antipolar o-HfO2 (Pbca) with 9.38% of cation sites occupied by Ga and 9.38% by P, fully relaxed, single Hf26Ga3P3O64 SQS by r2SCAN meta-GGA (remark: not checked against measurements) => ΔE vs. monoclinic (P2_1/c) 180.1 meV per formula unit